Sr2Rh4NiSb3 [C222, #21] was studied in PBEsol+DMFT, where its largest lasting moment of a d shell in the paramagnet equals 0.432 μB and its largest instantaneous moment of a d shell equals 1.157 μB.
A (010) film of Nb3MoRu2 (about 13 Å thick ({110} on the underlying cubic axes), with Rh for the outermost Ru) was studied in r2SCAN meta-GGA, where its work function equals 4.42 eV.
Within vdW-DF2, a substitutional indium impurity at the magnesium site (site 3 of 3) in Mg5Hf3 [P4/mmm, #123] (sublattice concentration 1/20) is found to have a density of states within about 0.4 eV of the Fermi level of 0.728 states/eV per atom.
Within r2SCAN meta-GGA, a substitutional lead impurity at the indium site (12-fold site) in ScPdIn2 [C2/m, #12] (sublattice concentration 1/16) is found to have a lattice constant a of 6.409 Å, a lattice constant b of 6.418 Å, a lattice constant c of 8.546 Å, a mean distance from the doped site to its 12 nearest neighbours of 3.237 Å and a change in volume per atom of 0.762 %.
Within r2SCAN meta-GGA, Na3Ba3As2Bi(10-10) surface [P-62m, #189] (14.2 Å thick film) is found to have an ionization potential of 2.17 eV.
Mg5Zr3Ta [Imm2, #44] was studied in r2SCAN meta-GGA, where its transverse speed of sound in a polycrystal equals 2.670 km/s and its elastic Debye temperature equals 315.1 K.
Within SevenNet-l3i5 (machine-learned potential), ordered Nb3Mo0.75W0.25 [I4/mmm, #139] is found to have a bulk modulus of 199 GPa.
Within DFT (PBEsol), TiV4Cr [C2/m] is found to have a volume of 13.2 Å³ per atom.